At the DFT (r2SCAN) level, Mg3IrCu [Cmcm] shows a colour CIELAB (L*) of 80, a colour CIELAB (a*) of 5, a colour CIELAB (b*) of 3 and a colour CIELAB (C*) of 5.
At the hybrid DFT (HSE06) level, CsBi [P21/c] shows a calculated least direct gap of 0.71 eV, a calculated band gap with spin-orbit coupling of 0.51 eV and a calculated least direct gap with spin-orbit coupling of 0.56 eV.
According to DFT (r2SCAN), Ta4VMn5 [P4/mmm] has a magnetisation of 0.13 T and a spin polarisation at Fermi level of 29 %.
At the DFT (r2SCAN) level, orthorhombic BeSiN2 [Pna21] shows a mean Bader basin volume (Be) of 1.5 Å³, a mean Bader basin volume (Si) of 3.1 Å³ and a mean Bader basin volume (N) of 14.4 Å³.
At the hybrid DFT (HSE06) level, Rb2KAuO2 [Pnnm] shows a calculated least direct gap of 3.25 eV, a calculated band gap with spin-orbit coupling of 3.07 eV and a calculated least direct gap with spin-orbit coupling of 3.15 eV.
At the r2SCAN+rVV10 level, NiAl2Se4 [R-3m] shows a bulk over shear modulus of 1.77, a longitudinal sound speed of 3.89 km/s, a transverse sound speed of 2.21 km/s, a mean sound speed of 2.46 km/s, a Debye temperature of 259 K and a minimum lattice thermal conductivity of 0.58 W/(m K).
At the hybrid DFT (HSE06) level, LiAmSe2 [R-3m] shows a calculated band gap of 0.89 eV.
According to DFT (r2SCAN), AlPSeS3 [P1] has an electron mass (at 11° from the normal to the ab plane) of 0.56 m_e, an electron mass (at 8° from a) of 1.0 m_e and an electron mass (at 10° from b) of 1.2 m_e.
At the r2SCAN+rVV10 level, Cs2BiBr5 [Pnma] shows a calculated least direct gap with spin-orbit coupling of 2.51 eV.
According to DFT (r2SCAN), ScMg2Zr [P4/mmm] has an electrons per atom (filled shells, Sc 3d) of 2.1, a band centre from the Fermi level (filled shells, Sc 3d) of -0.94 eV, an electrons per atom (filled shells, Zr 4d) of 3.5 and a band centre from the Fermi level (filled shells, Zr 4d) of -1.09 eV.
At the r2SCAN+rVV10 level, (H3O)Br·H2O [P21/c] shows an elastic constant (C46) of -2.0 GPa.
According to r2SCAN+U+rVV10, Mn2AtBr3 [P-3m1] has a largest spin moment within a sphere of 4.58 μB.
According to r2SCAN + SOC, C20H20N2O8Zn [P-1] has a valence spin splitting of 0.00 meV, a valence spin splitting coefficient α of 0.00 eV Å, a conduction spin splitting of 0.00 meV and a conduction spin splitting coefficient α of 0.00 eV Å.
According to DFT (r2SCAN), NbNi12Si3 [P4/mmm] has a mean Bader basin volume (Nb) of 11.8 Å³, a mean Bader basin volume (Ni) of 10.7 Å³ and a mean Bader basin volume (Si) of 11.0 Å³.
According to DFT (r2SCAN), Y5Rh4Ga [P4/mmm] has an electrons per atom (filled shells, Ga 4p) of 2.2 and a band centre from the Fermi level (filled shells, Ga 4p) of -2.04 eV.
At the r2SCAN+U level, Mn3Ti5O16 [Cm] shows a mean Bader charge (Mn) of 2.00 e, a mean Bader charge (Ti) of 2.39 e and a mean Bader charge (O) of -1.12 e.